First-principles data

Calculations on a neutral Al-on-La antisite in La2Cu4AlSn3 (P-4m2) (30-atom cell) with HSE06 hybrid DFT yield a D(E) averaged from about 0.4 eV below to about 0.4 eV above E$_{F}$ of 0.307 states/eV per atom.